DFT results

Within r2SCAN+D4, defect chalcopyrite cadmium thioaluminate (I-4) is found to have a magnetic moment per atom of 0.00 μB/atom. Within r2SCAN+rVV10, tetragonal LiSeH (P4_1) is found to have a magnetic moment per atom of 0.00 μB/atom. chalcopyrite lithium aluminum telluride was studied in r2SCAN+rVV10, where its magnetic moment per atom equals 0.00 μB/atom. tetragonal RhLaSi2B (I4mm) was studied in r²SCAN, where its magnetic moment per atom equals 0.00 μB/atom. rhombohedral TlTaB2O6 (R-3) was studied in GGA-PBEsol, where its magnetic moment per atom equals 0.00 μB/atom. trigonal Hg2BrF3 (P3m1) was studied in r2SCAN+D4, where its magnetic moment per atom equals 0.00 μB/atom. orthorhombic InNaK2As2 (Ibam) was studied in r2SCAN+rVV10, where its magnetic moment per atom equals 0.00 μB/atom. tetragonal Pd2YGe2 (I4/mmm) was studied in r²SCAN, where its magnetic moment per atom equals 0.00 μB/atom.